Task: estimate the DD-PBE0 on r2SCAN geometries result for an Ti atom dissolved interstitially in amorphous HfO2 (charge +2, Fermi level at the gap centre, ⟨lowest-energy site⟩ averaged over the simulation cells) (remark: not checked against measurements; a learned potential made the glass; an electronic state is unsure; the glass settled further in some cells).
Answer: solution energy relative to an isolated Ti atom -6.51 eV

Task: estimate the DFT-r2SCAN result for a Zn atom (bonded to 4 O; 3.80 Å from the defect) at interstitial H (charge -1; as a hydroxyl; nearest metals Zn at 2.2 Å, In at 2.4 Å, In at 2.6 Å, Zn at 2.7 Å and Zn at 2.8 Å) in amorphous mixed oxide of indium, gallium and zinc in the atomic proportions 2:1:3 (remark: not checked against measurements; a learned potential made the glass; it may ionize in a larger cell; metals trap two of the electrons, and in HSE06 such forms are almost never as stable as charge +1; without the cell's charged background, about 0.2 eV higher per unit of positive charge; with the core hole its sign may differ).
Answer: Zn 1s binding energy shift without final-state effects, relative to the Zn average in the defect-free film -0.05 eV and ΔEB(Zn 1s, initial state) with respect to the same site in the defect-free cell 0.01 eV

Q: What does r2SCAN ΔSCF on r2SCAN+rVV10 geometries give for a surface Ge atom (bonded to 3 Ge, and to Co of the adsorbate; 0.5 Å below the adsorbate-free surface's top heavy atom) beside intact adsorbed dicobalt hexacarbonyl tert-butylacetylene on Ge(100)-p(2×2) (clean, buckled dimers) (surface coverage 0.78 nm⁻²) (remark: its lab check passed, but had no case like this; partly dissociated, with a bond stretched by over 18%; a 3p hole stands in for the 3d one)?
A: The Ge 3d5/2 core-level binding energy (CLBE, from the surface's pre-adsorption vacuum level, aligned to one measured peak) is 33.80 eV, the Ge 3d5/2 chemical shift referenced to the substrate's own Ge 3d5/2 line is 0.00 eV, the initial-state term of ΔEB(Ge 3d5/2) relative to the substrate line is 0.05 eV and the final-state contribution to the Ge 3d5/2 core-level shift relative to the substrate peak is -0.05 eV.

Task: estimate the HSE06-D3(BJ)//r2SCAN+rVV10 with a CCSD(T) cluster correction result for the reaction Br* + H* → HBr(g) (recombinative desorption) at the two atoms of the upper terrace's last dimer (Si-Br and Ge-H) on otherwise H-covered Si(001)-2×1 with rebonded SB steps (4.73 nm² cell) (remark: not checked against measurements).
Answer: energy change of reaction, final state = separated products 2.67 eV

Task: estimate the r2SCAN+rVV10 result for the reaction O-WF5* + AcOH → O-WF4(OAc)* + HF (co-reactant's ligand exchange; following O-H* + WF6 → O-WF5* + HF; the grafted W is bonded to one O of the surface) on (101) surface of α-cristobalite SiO2 with 4.9 Q³ silanols per nm² (1.63 nm² supercell) (remark: not checked against measurements).
Answer: reactant adsorption energy (negative if bound) -0.97 eV, ΔE from infinitely separated reactants to infinitely separated products 0.22 eV, ΔE_rxn (separated reactants → separated products, best site found) 0.04 eV, ΔE_rxn from separated reactants to products still adsorbed on the surface -0.39 eV and E_des of the gas-phase product 0.61 eV

Q: What does RPBE give for Co substituting for Ru at the coincidence interface of RuAl(110) with N-terminated TiN(111) (one solute per 1.64 nm² of interface, lattice-matched at 13:21 surface cells with a 11.3° twist, mismatch strain of 1.7% and -1.2% taken up by TiN) (remark: not checked against measurements; an idealized interface, with no sites tried inside the TiN)?
A: The solute segregation energy to the energetically preferred site from a substitutional site in bulk RuAl (negative if bound) is -0.45 eV.

Q: What does r2SCAN+rVV10 on rev-vdW-DF2 geometries give for an ordered monolayer of the phosphonic acid C12H11O3P (R-PO(OH)2 → RPO3H* + ½ H2, R = biphenyl-4-yl) on Au(111) (clean surface) (molecules packed at 3.43 per nm², 1 to a cell) (remark: this kind of calculation missed its lab check; such changes were mostly too negative; without the herringbone reconstruction)?
A: The Φ_coated − Φ_uncoated is -0.74 eV.

Q: What does optB88-vdW//rev-vdW-DF2 give for Mo(N(CH3)2)4* → Mo(CH3NCH2)(N(CH3)2)3* + H* over Mo(110) at 9.1 preadsorbed CO per nm² (surface cell area 1.75 nm²) (remark: the same calculation in rev-vdW-DF2 missed its lab check on clean surfaces' barriers; any barrier to entering the layer is left out)?
A: The transition-state energy relative to the gas-phase reactant is -2.65 eV.

Task: estimate the rev-vdW-DF2//r2SCAN+rVV10 result for the ligand transfer Cl* + Ga(CH3)3 → CH3* + GaCl(CH3)2, which hands CH3 to a top Hf atom (originally bonded to 4 O and 3 Cl) on chlorinated (-111) facet of m-HfO2 carrying 9.2 Cl per square nanometre (1.31 nm² surface cell) (remark: r2SCAN+rVV10 missed its lab check on barriers; a far lower form of the product probably exists; a lower path may exist; includes the strain of a crowded layer; the saddle may be that of another motion).
Answer: reverse barrier height referenced to the adsorbed products 1.06 eV

Q: What does RPBE//rev-vdW-DF2 give for the reaction chd* → cyclo[CH2CHCHCHCHCH]* + H* on Ru(0001) precovered with 1.9 (Cp) per nm² (1.59 nm² cell, chd: 1,3-cyclohexadiene) (remark: the clean surface's cell may differ in width)?
A: The ETS(covered) − ETS(clean), both relative to the gas phase is 0.75 eV.

Q: What does r2SCAN molecular dynamics give for the W PKA in WS2 (2H phase, S coordination 6, 150 atoms, 0 K, r2SCAN+rVV10 a and c, Miller-Bravais recoil direction [-0.32 1 -0.68 -0.47], 16° from the nearest bond, impact parameter 0.7 Å relative to the S atom 2.3 Å ahead, one trajectory, recoil energy 18.8 eV)?
A: The distance between the recoiling atom and its original site 10.43 fs into the recoil is 0.45 Å, the distance between the recoiling atom and its original site 13.2 fs into the recoil is 0.56 Å, the distance between the recoiling atom and its original site 19.3 fs into the recoil is 0.78 Å, the distance between the recoiling atom and its original site 28.46 fs into the recoil is 1.04 Å, the distance between the recoiling atom and its original site 42.08 fs into the recoil is 1.37 Å and the distance between the recoiling atom and its original site 62.05 fs into the recoil is 1.83 Å.

Q: What does rev-vdW-DF2 give for the surface reaction Hf(NH3)Cl(ads) → Hf(HCl)(NH2)(ads) on HfN(100) with Hf/N termination (remark: this method missed its lab check; the path's real top is probably higher; probably too high; only an estimate, as no saddle converged; a reactant or product has no intact minimum)?
A: The ETS − EIS, with the adsorbed reactant as initial state is 1.70 eV.

Task: estimate the r2SCAN on HSE06 geometries result for a gallium–hafnium defect pair (Ga_Zr–Hf_Zr) in monoclinic ZrO2 (charge 0, spin 1/2, about C1 symmetry, nucleus: Zr with 7 O at 2.05 to 2.29 Å, 2.29 Å from the atom with the most spin) (remark: a lower, rearranged state exists).
Answer: ⁹¹Zr quadrupole coupling constant CQ -33.8 MHz and Voronoi spin population of the atom -0.013 electrons

Q: What does HSE06 on r2SCAN geometries give for Se-doped AlP (F-43m, 7.6×10²⁰ cm⁻³, 3.12% of P sites substituted) (periodically repeated neutral dopants, lattice constants fixed at the undoped r2SCAN values, no SOC) (remark: not checked against measurements)?
A: The scattering potential of the dopant for conduction electrons (product of cell volume and r.m.s. matrix element, wave vector change 1.15 Å⁻¹, 0.00 eV from the band edge) is 87 eV Å³.

Task: estimate the r2SCAN-D4//ωB97X-D3(BJ) result for the gas-phase dissociative electron attachment e⁻ + BMe2(NiPr2) → BMe(NiPr2)⁻ + CH3 (remark: not checked against measurements).
Answer: thermodynamic threshold energy at 0 K 4.11 eV

Q: What does optB88-vdW on rev-vdW-DF2 geometries give for an ordered monolayer of the amine C4H11N (R-NH2 → RNH2*, R = butyl) on Ni(111) (clean surface) (molecules packed at 3.85 per nm², 1 to a cell) (remark: not checked against measurements; uncertain by about 0.2 μB)?
A: The coating-induced spin moment change of the ferromagnetic slab is -0.2 μB per molecule.